First-principles data

crystal & system & theory & remark & reactive adsorption energy from the gas (negative if exothermic) [eV] \\
\hline
ZrCl4 adsorbed on W(110), with half a layer of O in threefold hollows (2×1) & coverage 0.88 per nm², reacted: split into ZrCl3 (on O and W) and Cl (on W), 1 Zr-Cl bond opened & r2SCAN+rVV10 & not checked against measurements; other products may be lower & -2.47 \\
AlEt3 adsorbed on dried amorphous SiO2, with strained, exposed Si and 1.4 free OH per nm² & coverage 0.69 per nm², reacted: split into AlC4H10 (on O) and C2H5 (on Si), 1 Al-C bond opened & HSE06-D3//r2SCAN+rVV10 & the same calculation in r2SCAN+rVV10 missed its lab check; one small patch, and a learned potential made the glass; counts from the monomer, though the vapour can be largely dimers; the surface is metastable, as it has a lower form; other products may be lower & -4.15 \\